| Compound | Symmetry | Method | Result |
|---|---|---|---|
| Ca1 Cl6 K1 Mn1 | #15 | r2SCAN+U+rVV10 | mean Bader charge on potassium atoms 0.87 e; mean Bader charge on calcium atoms 1.60 e; mean Bader charge on manganese atoms 1.63 e; mean Bader charge on chlorine atoms -0.68 e |
| Ru2 Se3 Te1 | #6 | r2SCAN+rVV10 | mean Bader charge on ruthenium atoms 0.34 e; mean Bader charge on tellurium atoms 0.12 e; mean Bader charge on selenium atoms -0.27 e |
| Cs2 H3 Rb1 | #139 | r2SCAN+rVV10 | mean Bader charge on cesium atoms 0.75 e; mean Bader charge on rubidium atoms 0.78 e; mean Bader charge on hydrogen atoms -0.76 e |
| Ga4 La1 Ru1 | #51 | r2SCAN | mean Bader charge on lanthanum atoms 1.41 e; mean Bader charge on ruthenium atoms -1.01 e; mean Bader charge on gallium atoms -0.10 e |
| YScMg2Ag4 | R-3m | r2SCAN | mean Bader charge on yttrium atoms 1.64 e; mean Bader charge on scandium atoms 1.56 e; mean Bader charge on magnesium atoms 1.50 e; mean Bader charge on silver atoms -1.55 e |
| Au1 Ni5 Se8 | #216 | r2SCAN | mean Bader charge on nickel atoms 0.53 e; mean Bader charge on gold atoms 0.03 e; mean Bader charge on selenium atoms -0.33 e |
| Pr4Pd10In21 | C2/m | r2SCAN | mean Bader charge on praseodymium atoms 1.42 e; mean Bader charge on palladium atoms -0.93 e; mean Bader charge on indium atoms 0.17 e |
| Br6 Cs2 Na1 Tl3 | #12 | r2SCAN+rVV10 | mean Bader charge on cesium atoms 0.82 e; mean Bader charge on sodium atoms 0.89 e; mean Bader charge on thallium atoms 0.67 e; mean Bader charge on bromine atoms -0.76 e |
| Rh5 Sc4 Y1 | #123 | r2SCAN | mean Bader charge on yttrium atoms 1.57 e; mean Bader charge on scandium atoms 1.58 e; mean Bader charge on rhodium atoms -1.58 e |
| wurtzite MnO | P63mc | r2SCAN+U | mean Bader charge on manganese atoms 1.44 e; mean Bader charge on oxygen atoms -1.44 e |
| Br6 Cs1 Na1 W1 | #163 | r2SCAN+U+rVV10 | mean Bader charge on cesium atoms 0.88 e; mean Bader charge on sodium atoms 0.87 e; mean Bader charge on tungsten atoms 1.88 e; mean Bader charge on bromine atoms -0.60 e |
| ZnGa8Al6 | P-3 | r2SCAN | mean Bader charge on zinc atoms -1.02 e; mean Bader charge on gallium atoms -0.66 e; mean Bader charge on aluminum atoms 1.06 e |
| Ga1 In2 Sn3 | #12 | r2SCAN | mean Bader charge on indium atoms 0.14 e; mean Bader charge on gallium atoms -0.13 e; mean Bader charge on tin atoms -0.05 e |
| Cl6 K1 Mg1 Sc1 | #163 | r2SCAN+rVV10 | mean Bader charge on potassium atoms 0.88 e; mean Bader charge on magnesium atoms 1.74 e; mean Bader charge on scandium atoms 2.03 e; mean Bader charge on chlorine atoms -0.77 e |
| Nb5 Rh1 W4 | #123 | r2SCAN | mean Bader charge on niobium atoms 0.80 e; mean Bader charge on tungsten atoms -0.70 e; mean Bader charge on rhodium atoms -1.20 e |
| C32H22CuF2N6S4 | C2/m | r2SCAN+rVV10 | mean Bader charge on copper atoms 0.69 e; mean Bader charge on carbon atoms 0.22 e; mean Bader charge on nitrogen atoms -1.32 e; mean Bader charge on hydrogen atoms 0.11 e; mean Bader charge on sulfur atoms -0.17 e; mean Bader charge on fluorine atoms -0.69 e |
| C$_{18}$H$_{20}$Cu$_{2}$I$_{2}$N$_{2}$O$_{4}$S$_{2}$ | #2 | r2SCAN+rVV10 | mean Bader charge on nitrogen atoms -1.28 e; mean Bader charge on hydrogen atoms 0.07 e; mean Bader charge on copper atoms 0.39 e; mean Bader charge on carbon atoms 0.34 e; mean Bader charge on oxygen atoms -1.21 e; mean Bader charge on sulfur atoms -0.03 e |
| calcite-type AlBO$_{3}$ | - | r2SCAN | mean Bader charge on aluminum atoms 2.60 e; mean Bader charge on boron atoms 2.43 e; mean Bader charge on oxygen atoms -1.68 e |
| Zr2As2SeS | Imm2 | r2SCAN | mean Bader charge on zirconium atoms 1.88 e; mean Bader charge on arsenic atoms -0.82 e; mean Bader charge on selenium atoms -1.00 e; mean Bader charge on sulfur atoms -1.13 e |
| VRhSn | F-43m | r2SCAN | mean Bader charge on vanadium atoms 1.16 e; mean Bader charge on rhodium atoms -1.41 e; mean Bader charge on tin atoms 0.25 e |
| Cl6 Hg1 Mn1 Pb1 | #163 | r2SCAN+U+rVV10 | mean Bader charge on lead atoms 1.37 e; mean Bader charge on mercury atoms 0.98 e; mean Bader charge on manganese atoms 1.47 e; mean Bader charge on chlorine atoms -0.64 e |
| Hf4 In1 Pd15 | #123 | r2SCAN | mean Bader charge on hafnium atoms 1.84 e; mean Bader charge on palladium atoms -0.55 e; mean Bader charge on indium atoms 0.81 e |
| Li1 Nb3 O8 | #63 | r2SCAN | mean Bader charge on lithium atoms 0.91 e; mean Bader charge on niobium atoms 2.83 e; mean Bader charge on oxygen atoms -1.18 e |
| Ba1 Cu6 La2 | #191 | r2SCAN | mean Bader charge on barium atoms 1.12 e; mean Bader charge on lanthanum atoms 1.44 e; mean Bader charge on copper atoms -0.67 e |
| Au3 Ca2 Sb1 | #25 | r2SCAN | mean Bader charge on calcium atoms 1.45 e; mean Bader charge on gold atoms -0.84 e; mean Bader charge on antimony atoms -0.37 e |
| Ag1 Rh5 Y6 | #71 | r2SCAN | mean Bader charge on yttrium atoms 1.61 e; mean Bader charge on rhodium atoms -1.70 e; mean Bader charge on silver atoms -1.15 e |
| Fe1 O7 Ru1 Y2 | #74 | r2SCAN+U | mean Bader charge on yttrium atoms 2.27 e; mean Bader charge on iron atoms 1.96 e; mean Bader charge on ruthenium atoms 2.15 e; mean Bader charge on oxygen atoms -1.23 e |
| C$_{2}$H$_{6}$ClNO$_{4}$S$_{2}$ | #14 | r2SCAN+rVV10 | mean Bader charge on carbon atoms -0.20 e; mean Bader charge on hydrogen atoms 0.13 e; mean Bader charge on oxygen atoms -1.36 e; mean Bader charge on nitrogen atoms -1.05 e; mean Bader charge on sulfur atoms 2.99 e; mean Bader charge on chlorine atoms 0.14 e |
| PtSbSe | P3m1 | r2SCAN | mean Bader charge on platinum atoms -0.47 e; mean Bader charge on antimony atoms 0.80 e; mean Bader charge on selenium atoms -0.33 e |
| Cu9 Ni3 Sr1 | #12 | r2SCAN | mean Bader charge on strontium atoms 1.34 e; mean Bader charge on nickel atoms -0.24 e; mean Bader charge on copper atoms -0.07 e |
| MgAl | P4/mmm | r2SCAN | mean Bader charge on magnesium atoms 1.48 e; mean Bader charge on aluminum atoms -1.48 e |
| Hg1 I2 In1 Rb1 | #12 | r2SCAN+rVV10 | mean Bader charge on rubidium atoms 0.81 e; mean Bader charge on mercury atoms -0.07 e; mean Bader charge on indium atoms 0.61 e; mean Bader charge on iodine atoms -0.68 e |